DFT results

formula	space group	theory	result
AgSb	P-1, #2	DFT (r2SCAN)	mean Bader charge (Ag) -0.04 e; mean Bader charge (Sb) 0.04 e
BaSr2LaPt	P4/mmm	DFT (r2SCAN)	mean Bader charge (Ba) 0.26 e; mean Bader charge (Sr) 1.09 e; mean Bader charge (La) 0.08 e; mean Bader charge (Pt) -2.51 e
Ca3Ga2Sb4	C2/c	r2SCAN+rVV10	mean Bader charge (Ca) 1.42 e; mean Bader charge (Ga) 0.33 e; mean Bader charge (Sb) -1.24 e
La2RhIr3	R-3m	DFT (r2SCAN)	mean Bader charge (La) 1.46 e; mean Bader charge (Rh) -0.51 e; mean Bader charge (Ir) -0.80 e
Mn5Si2O10	P2_1/c, #14	r2SCAN+U	mean Bader charge (Mn) 1.67 e; mean Bader charge (Si) 3.30 e; mean Bader charge (O) -1.49 e
BaVOF5	Pbcm	DFT (r2SCAN)	mean Bader charge (Ba) 1.78 e; mean Bader charge (V) 2.47 e; mean Bader charge (O) -0.69 e; mean Bader charge (F) -0.71 e
γ-PdCl2	P21/c	r2SCAN+rVV10	mean Bader charge (Pd) 0.71 e; mean Bader charge (Cl) -0.35 e
C17H12I2N2O2	C2, #5	r2SCAN+rVV10	mean Bader charge (C) 0.23 e; mean Bader charge (H) 0.08 e; mean Bader charge (O) -1.21 e; mean Bader charge (N) -1.31 e; mean Bader charge (I) 0.09 e
Ag3Sm2RbSe5	Cmcm, #63	r2SCAN+rVV10	mean Bader charge (Rb) 0.82 e; mean Bader charge (Ag) 0.23 e; mean Bader charge (Sm) 1.85 e; mean Bader charge (Se) -1.05 e
Sc3GeN	Cmcm, #63	DFT (r2SCAN)	mean Bader charge (Sc) 1.43 e; mean Bader charge (Ge) -2.08 e; mean Bader charge (N) -2.03 e
AuSr4N2	Cmcm, #63	r2SCAN+rVV10	mean Bader charge (Sr) 1.33 e; mean Bader charge (Au) -1.39 e; mean Bader charge (N) -1.96 e
NpMn3O6F2	C2/m, #12	r2SCAN+U	mean Bader charge (Mn) 1.80 e; mean Bader charge (Np) 2.78 e; mean Bader charge (O) -1.09 e; mean Bader charge (F) -0.82 e
NiZn2K3F9	P-3m1, #164	r2SCAN+U	mean Bader charge (K) 0.90 e; mean Bader charge (Zn) 1.52 e; mean Bader charge (Ni) 1.49 e; mean Bader charge (F) -0.80 e
Ca2IrPdP2	Pmc21	DFT (r2SCAN)	mean Bader charge (Ca) 1.43 e; mean Bader charge (Ir) -0.85 e; mean Bader charge (Pd) -0.56 e; mean Bader charge (P) -0.73 e
GaInAg2Se4	I-4, #82	r2SCAN+rVV10	mean Bader charge (Ag) 0.33 e; mean Bader charge (In) 1.15 e; mean Bader charge (Ga) 1.09 e; mean Bader charge (Se) -0.72 e
AgZrB2O6	C2/c, #15	DFT (r2SCAN)	mean Bader charge (Ag) 1.06 e; mean Bader charge (Zr) 2.76 e; mean Bader charge (B) 2.42 e; mean Bader charge (O) -1.44 e